DFT results

Q³ α-cristobalite SiO$_2$(101) surface (4.9 SiOH nm⁻²), band of the bend of OH bonded to La and Si (mixed with the Si-O stretch of OH bonded to La and Si; the 2nd highest in wavenumber of 3 such; one mode per cell) at the reacting site after the step La-O-H* + HfCl4 → La-O-HfCl3* + HCl (earlier: LaCp3 binds at O-H and loses Cp as CpH, then H2O replaces the grafted group's Cp with OH, releasing CpH (twice)), 1.6 nm² cell
functional: rev-vdW-DF2
remark: not checked against measurements; the product may have lower forms
infrared intensity (per cell, field normal to the surface): 2.3 km/mol